First-principles data

1. NbTaLi2O6 (No. 146), neutral Nb vacancy defect, 40-atom supercell: PBEsol total magnetization of the cell 5 μ_B, largest atomic spin magnetic moment 0.817 μ_B
2. ZrHfN2 (No. 12), (010) facet, t_film = 8.1 Å: revPBE density of states within about 0.2 eV of the Fermi energy 0.559 states/eV per atom
3. FeCoNi2 (P4mm), (110) surface, 6.9 Å film: PET-OMat-S (machine-learned potential) γ_surf 2.47 J/m2
4. SnPtCdLi (No. 216), (110) facet, t_film = 4.6 Å: WC (remark: doubtful: it includes the strain energy of another functional's geometry) γ_surf 0.81 J/m2
5. TiHfTe4 (No. 164), substitutional Bi impurity at the Hf site, 1/4 substitution: r2SCAN+rVV10 density of states within about 0.4 eV of the Fermi energy 0.415 states/eV per atom
6. Ni2Pd2SiGe3 (No. 6), +3% biaxial strain in the (001) plane, indexed on the ordered cell: r2SCAN density of states within about 0.4 eV of the Fermi energy 0.275 states/eV per atom
7. Sn4GeSeTe4 (No. 160), (11-20) facet, t_film = 6.6 Å: PBE average distance from each atom to its closest neighbor 2.801 Å, extent of the slab's atomic coordinates along the surface normal 4.383 Å, shortest interatomic distance 2.566 Å
8. rock-salt NaCl (No. 225), (001) facet, t_film = 8.4 Å: PBE theoretical band gap 5.08 eV; vs measured: bulk NaCl (Fm-3m): band gap 9.0 eV (approximate, optical absorption)
9. 3R-zirconium(II) chloride (No. 160), atomically thin sheet, 2 monolayers: HSE06@PBE theoretical smallest direct gap 2.121 eV
10. Zn4CdSe5 (No. 8): PBEsol electron band mass 0.08 m0
11. Ga4In2P3As3 (No. 8): PBE HV (empirical estimate) 5.733 GPa, polycrystalline longitudinal sound velocity 4.878 km s⁻¹, aggregate shear-wave velocity VS 2.822 km s⁻¹, θD^el 323.4 K
12. CuAu-ordered Ga2SbAs, substitutional Zn impurity at the Ga site, 1/16 substitution: PBE cell parameter a 4.222 Å, lattice parameter c 5.989 Å, mean dopant-site bond length (CN = 4) 2.561 Å, relative change in volume per atom -0.426 %